SnHg3STe3 [P3m1, trigonal] by r2SCAN → average DOS within approximately ±0.2 eV of the Fermi level 0.072 states/eV per atom